Simulation summary

the Boltzmann equation for a metal (r2SCAN, scaled by Ziman's formula, with PBEsol's spin-orbit correction) run on orthorhombic C3Mo4N3Ta2 in Imm2, No. 44, spin-orbit: if heavy finished: phonon-limited resistivity at 77 K by Ziman's formula = 0.62 μΩ cm
the Boltzmann equation for a metal (r2SCAN, scaled by Ziman's formula, with PBEsol's spin-orbit correction) run on TaMoB2 in Amm2, spin-orbit: if heavy finished: phonon-limited resistivity at 77 K by Ziman's formula = 1.45 μΩ cm
the Boltzmann equation for a metal (r2SCAN, scaled by Ziman's formula, with PBEsol's spin-orbit correction) run on trigonal Hf2N3Sc in P-3m1, No. 164, spin-orbit: if heavy finished: phonon-limited resistivity at 77 K by Ziman's formula = 1.58 μΩ cm
the Boltzmann equation for a metal (r2SCAN, scaled by Ziman's formula, with PBEsol's spin-orbit correction) run on cubic AuPd6Sb in Fm-3m, No. 225, spin-orbit: if heavy finished: phonon-limited resistivity at 77 K by Ziman's formula = 5.06 μΩ cm
the Boltzmann equation for a metal (r2SCAN, scaled by Ziman's formula, with PBEsol's spin-orbit correction) run on tetragonal HfOs2Zr in P4/mmm, No. 123 finished: phonon-limited resistivity at 77 K by Ziman's formula = 0.73 μΩ cm
the Boltzmann equation for a metal (r2SCAN, scaled by Ziman's formula, with PBEsol's spin-orbit correction) run on TaMo3 in Immm, spin-orbit: if heavy finished: phonon-limited resistivity at 77 K by Ziman's formula = 0.56 μΩ cm